Simulation summary

Crystal & Symmetry & Case & Method & Remark & Result \\
\hline
m-hafnium oxide & - & La dopant on a Hf site, charge 0, spin 1/2, about C1 symmetry, nucleus: O with 1 O at 2.10 Å and 4 Hf at 2.19 to 2.46 Å, 2.1 Å from the atom with the most spin & r2SCAN on HSE06 geometries & - & quadrupole coupling eQVzz/h of ¹⁷O -6.48 MHz; net spin on the atom (in its Voronoi cell) 0.425 electrons \\
alpha-quartz silica & P3$_2$21, No. 154 & B dopant on a Si site next to F in an interstitial position, charge -1, spin 1/2, about C1 symmetry, nucleus: O with 2 Si at 1.66 to 1.84 Å, part of the defect and with the most spin & DD-PBE0 on HSE06 geometries & the sign means little, as η is near 1 & quadrupole coupling eQVzz/h of ¹⁷O -8.23 MHz \\